DFT results

| formula | symmetry | case | functional | remark | result |
|---|---|---|---|---|---|
| monoclinic ordered Ga0.2Al0.8As | Cm, no. 8 | point defect Al(i)[0], 30-atom supercell, elemental reference states | PBE | - | E_form 3.3 eV |
| ThRhSi3 | I4mm | (100) surface, 4.2 Å film | r2SCAN | - | surface formation energy 1.4 J m-2 |
| delta-WN | P-6m2 | (11-20) surface, 7.1 Å film | PBE | doubtful: it includes the strain energy of another functional's geometry | surface formation energy 1.7 J m-2 |
| orthorhombic ordered Zn0.5Cd0.5F2 | Cmmm, no. 65 | - | PBEsol | - | theoretical band gap E_g 2.8 eV |
| rhombohedral InGaO3 | R-3, no. 148 | (0001) face, 18.8 Å slab | PBE | doubtful: it includes the strain energy of another functional's geometry | surface formation energy 1.0 J m-2 |
| InGaPAs | R3m | Al substituting for Ga, 1 in 7 | PBEsol | - | substitution energy E_sub -0.3 eV |
| 2H-vanadium ditelluride | - | free-standing 2D crystal, 1 ML | rev-vdW-DF2 | - | ⟨d_NN⟩ 2.707 angstrom; thickness t measured between outermost atomic centres 3.505 angstrom; a 3.574 angstrom |
| Mg6As2BiSb | Fmm2 | Se substituting for As, 1 in 10 | PBE | doubtful | substitution energy E_sub -0.5 eV |
| sudovikovite (platinum diselenide) | - | point defect Sn(Pt), +2.4% biaxial strain in the (0001) plane, 1/9 doping | r2SCAN | - | average DOS within approximately ±0.4 eV of the Fermi level 0.250 states/eV per atom |
| tetragonal Ge2CO2 | I-4m2, no. 119 | - | SevenNet-0+D3(BJ) (machine-learned potential) | - | volume per atom 12 Å^3/atom |
| rhombohedral CdPbSeTe | R3m, no. 160 | (11-20) face, 6.5 Å slab | HSE06@PBE | - | theoretical E_g^dir 2.407 eV |
| monoclinic Ni3PtTi4Si4 | Pm, no. 6 | - | LDA | - | average DOS within approximately ±0.4 eV of the Fermi level 0.534 states/eV per atom |
| AuBe5-type Cu5Lu | - | point defect V(Cu)[0] (6-fold site), 24-atom simulation cell, Cu-rich chemical potentials | r2SCAN | - | E_form 1.1 eV |
| trigonal magnesium orthosilicate | P-3m1, no. 164 | point defect F(O) (site 1 of 2), sublattice concentration 1/24 | PBEsol | - | total spin moment per cell 1 μB; largest local magnetic moment (spin contribution) 0.116 μB |
| TiCrC2 | R-3m | W substituting for Cr, 1 in 7 | MACE-MPA-0 (machine-learned potential) | - | substitution energy E_sub -0.1 eV |
| monoclinic SiC3 | C2, no. 5 | - | PBE | - | volume per atom 8 Å^3/atom |